DFT results

Crystal, Space group, System, Functional, Theoretical min. direct gap [eV], expt.
Al2S3, P3m1, on the lattice of Al2Se3, HSE06+D3(BJ), 3.354, unstrained Al2S3 (P61): band gap = 4.1 eV
Ca6S5Se, #12, -2% uniaxial strain along [100], DFT-PBEsol, 2.700, -
YBO3, #11, -, MS-PBEl, 5.259, -
Ag2SiS3, #9, -2% uniaxial strain along [010], DFT-r2SCAN, 1.851, -
TlSbF6, #12, -, sX-LDA, 5.027, -
Li3MoO3F3, #146, at 1.5 GPa, DD-r2SCANH, 7.669, -
AlAsO4, #4, on the lattice of AlPO4, DFT-r2SCAN, 5.079, -
PbGeO4, #109, on the lattice of SnGeO4, r2SCAN+rVV10, 1.292, -